At the harmonic transition-state theory on rev-vdW-DF2 level, the reaction Al(CH3)2Cl* → Al(CH3)Cl* + CH3* on Al-terminated θ-CuAl2(001) precovered with 21.9 Cu per nm² (1.46 nm² cell) (remark: this method missed its lab check on clean surfaces' barriers; the layer has a lower arrangement that the search missed; the barrier may be too high, as the path starts above the reactants' lowest state; the surface itself rearranges; counts from the reactant's rearranged layer; the top may be too high, as its layer is in a higher form than the reactant's; the layer is metastable; may be too fast, as any rise to the separated fragments isn't counted) shows a base-10 logarithm of the reactive sticking coefficient at 300 °C of 0.0.
According to r2SCAN+rVV10, an α-In2Se3-type monolayer of Ga2Se3 (uniform polarization reversal at fixed lattice, starting with the fourfold metal below and sixfold above, s is the path length over all atoms) (remark: not checked against measurements) has an energy relative to the start at s = 2.31 Å of 39.9 meV per 5-atom cell and an energy relative to the start at s = 2.58 Å of 35.3 meV per 5-atom cell.
At the LAK + defect scattering theory level, V_Ag in Ag (elemental silver) in Fm-3m, #225 shows a dρ_0/dc (c → 0) of 1.65 μΩ cm per at.%.
According to DFT (r2SCAN), Zn-site-doped ZnO (P63mc, [Nb]/([Nb]+[Zn]) = 6.25%, N_Nb = 2.6×10²¹ cm⁻³) (regularly spaced neutral dopants, constrained to the pristine r2SCAN cell, no SO coupling) (remark: not checked against measurements) has a mean energy of the second-lowest majority-spin Nb d level in the conduction band (above the valence band edge) of 4.64 eV, a bottom of the second-lowest majority-spin Nb d level in the conduction band (above the valence band edge) of 4.17 eV, a top of the second-lowest majority-spin Nb d level in the conduction band (above the valence band edge) of 5.78 eV, a filling of the second-lowest majority-spin Nb d level in the conduction band of 0.0 % and a share on Nb of the second-lowest majority-spin Nb d level in the conduction band of 51 %.
According to RPBE//rev-vdW-DF2, AlH–N(CH3)2 bond cleavage in adsorbed AlH(N(CH3)2), leaving AlH* and N(CH3)2*, on the Al/Sc-terminated (111) surface of Al3Sc (remark: this method puts whole depositions too far uphill) has a Δ_rE for separately adsorbed species of 0.37 eV.
According to CCSD(T)//ωB97X-D3(BJ), the H-loss channel forming Si(SiCl3)Cl2⁻ in DEA to gaseous Si2HCl5 (parent molecule: pentachlorodisilane) (remark: not checked against measurements) has a thermochemical reaction threshold ΔE(0 K) of 0.64 eV.
According to HSE06 on r2SCAN+rVV10 geometries, anatase TiO2 (112) (bulk I41/amd, free-standing slab, 6 cation layers) (H2O uptake: 4 per 29 Å² per face) (remark: the same calculation in r2SCAN+rVV10 missed its lab check) has a surface energy (mean of both faces, relative to the crystal and free H2O at 0 K) of -0.68 J/m² and a ΔE per adsorbed H2O with respect to the clean film (negative when adsorption is favored) of -0.708 eV.
At the DFT-PBEsol level, Ca-Hf co-doped wurtzite Al0.75Sc0.25N with 4.17% Ca and 4.17% Hf on the cation sites (relaxed lattice parameters and positions (zero stress), one Al32Sc12Hf2Ca2N48 SQS, no configurational averaging) shows an ε_⊥(0) relative to c at fixed strain of 10.04 and an ε_∥(0) for E ∥ c at fixed strain of 13.82.
At the transition-state theory on CCSD(T)//PBE0-D3(BJ) with Lindemann falloff level, the gas-phase reaction SiH3OH → SiHOH + H2 (remark: the same calculation in ωB97M-V missed its lab check on main-group rates) shows a lg(k/s⁻¹) at 300 °C in 100 Pa of N2 of -11.5.
At the optB88-vdW//rev-vdW-DF2 level, the surface reaction NH3(ads) + Cl(ads) → NH2(ads) + HCl(ads) on Ru(0001) (remark: not checked against measurements) shows a Δ_rE for separately adsorbed species of 1.80 eV.
At the DFT (r2SCAN) level, the 13 O atoms (those within 4 Å of the defect) at an O vacancy holding one H (charge +1; as H on metal; the missing O was bonded to 2 In and 2 Zn; nearest metals In at 1.9 Å, In at 2.4 Å, Zn at 2.8 Å, Zn at 2.8 Å and Zn at 3.0 Å) in a-InGaZnO4 obtained at a quenching rate of 270 K ps⁻¹ (remark: not checked against measurements; a learned potential made the glass; without the cell's charged background, about 0.2 eV higher per unit of positive charge) shows a mean initial-state ΔE_B(O 1s) relative to the same atoms with no defect of 0.18 eV.
According to r2SCAN+rVV10, Sn-for-S substitution in suspended single-layer SnS with puckered (phosphorene-like) structure (remark: a further charge may be stable) has a favoured charge state q for E_F in the middle of the gap of 0.00 e.
According to optB86b-vdW, an antiparallel bilayer of WSi2N4 in AbBcBbA BaAcAaB stacking (stacking notation starts at the bottom, capitals mark anions) (remark: not checked against measurements) has a rigid-layer shear (C) mode frequency of 20.6 cm⁻¹ and an interlayer breathing mode frequency in the rigid-layer approximation of 29.0 cm⁻¹.
According to ωB97M-V/SMD//B3LYP-D4, the aqueous cleavage of the Si-O bond of Si(SiH3)3-OH (a cluster model of silicon) by HF with H3O⁺ (3 further explicit waters, etchant at 1 mol/L, its parts already together, direct path with no adduct) (remark: this method missed its lab check; the change with temperature is unreliable) has an activation free energy at 80 °C (largest rise from the reactants or any earlier minimum) of 55.6 kJ mol⁻¹ and a log10 of the pseudo-first-order Eyring rate constant per bond in s⁻¹ at 80 °C and 1 mol/L preassociated etchant of 4.6.
According to r2SCAN+rVV10, the etch step (*O)3Si(CH3) + HF(g) → (*O)2SiF(CH3) + *OH (HF breaking the Si-O back bond) on α-cristobalite SiO2(101) with 4.9 single silanols per nm² (1.63 nm² cell) has a vacuum-aligned HOMO level of the starting slab of -7.98 eV, an energy of the lowest unoccupied state of the initial slab, referenced to vacuum of -1.35 eV and a Δμ_⊥ per cell (initial surface → TS, outward positive) of -0.12 e Å.
At the r2SCAN+rVV10 level, the etch step NF3(g) → F (on 2 Mo) + NF2 (near the surface, with no covalent bond to it) (NF3 breaking its N-F bond) on monolayer MoS2, with one top S in 16 missing (cell area 1.40 nm²) shows a zero-point vibrational energy (ZPVE) correction to the barrier height from the adsorbed state of -0.04 eV, a zero-point energy correction to the TS energy with respect to the isolated reactants of -0.03 eV and a zero-point vibrational energy (ZPVE) correction to the pre-reaction adsorption energy of 0.01 eV.
At the a mean-field microkinetic model on r2SCAN+rVV10//rev-vdW-DF2 (worse than guessing on published processes) level, thermal Mo3Si ALD on Si-terminated Mo3Si(110) with Mo(N(CH3)2)4 as the molybdenum precursor and Si2H6 as the subsequent co-reactant (doses: 10 Pa for 2 s then 100 Pa for 10 s, with 5 s purges) (remark: this model missed its lab check; growth from the precursor alone may be false; the model has no sink for the precursor's carbon, so any that stays limits growth; saturation is unsure, as dense layers rebuild the surface; no growth of Mo3Si, with solid C favoured; that may be false, as this functional puts deposition too far uphill; not yet steady) shows a net per-cycle Mo growth at 100 °C of 0.066 atoms/nm² and a net per-cycle Si growth at 100 °C of 0.13 atoms/nm².
According to transition-state theory on CCSD(T)//PBE0-D3(BJ), the gas-phase reaction Ir(EtCp)(cod) + HF → IrF(cod) + EtCpH (cod: 1,5-cyclooctadiene) (remark: not checked against measurements; the saddle lies below the separated products; the barrier from the reactants' complex may be much higher) has a base-10 logarithm of the per-molecule reaction rate in s⁻¹ at 200 °C and p(co-reactant) = 100 Pa of -11.6, a base-10 logarithm of the per-molecule reaction rate in s⁻¹ at 300 °C and p(co-reactant) = 100 Pa of -8.0 and a base-10 logarithm of the per-molecule reaction rate in s⁻¹ at 400 °C and p(co-reactant) = 100 Pa of -6.4.
According to DD-RSH-CAM (Thomas-Fermi range), amorphous In-Sn-Zn oxide (In:Sn:Zn = 4:1:1) (remark: a learned potential made the glass; not checked against measurements; this method's gaps are too wide, to judge by measurements on In-Ga-Zn oxides; larger cells give narrower gaps) has a computed gap measured between the tail states of 3.38 eV.
According to hybrid DFT (HSE06), S adatom on free-standing monolayer phosphorene has a favoured charge state q for E_F in the middle of the gap of 0.00 e and an only stable defect charge of 0.00 e.
At the RPBE on rescaled rev-vdW-DF2 geometries level, substitutional S at a site 4.5 Å below the Pd(111) surface (remark: the same calculation in rev-vdW-DF2 missed its lab check on pure metals) shows an E_sub (S from H2S(g) − H2(g), Pd to Pd(s)) of 0.45 eV.
At the r2SCAN-D4//ωB97X-D3(BJ) level, gaseous SiHFClI (name: chlorofluoroiodosilane) (remark: this method's mean absolute error is over its lab check's limit) shows a vertical ionization energy of 10.09 eV.
At the scalar-relativistic r2SCAN level, an isolated pair of neutral Pd and W atoms (lowest electronic state found, spin-unrestricted) shows a number of unpaired electrons (n_α − n_β) at r = 0.9 Å of 4, a number of unpaired electrons (n_α − n_β) at r = 1 Å of 4, a number of unpaired electrons (n_α − n_β) at r = 1.1 Å of 4, a number of unpaired electrons (n_α − n_β) at r = 1.2 Å of 4, a number of unpaired electrons (n_α − n_β) at r = 1.3 Å of 4 and a number of unpaired electrons (n_α − n_β) at r = 1.4 Å of 2.
According to ωB97M-V//ωB97X-D3(BJ), the gas-phase insertion SiCl(CH3)3 + SiCl2 → CH3SiCl(CH3)SiCl2CH3 (remark: this method missed its lab check on activation energies) has an activation enthalpy at 298 K relative to the separated reactants on the singlet surface of 113.1 kJ mol⁻¹.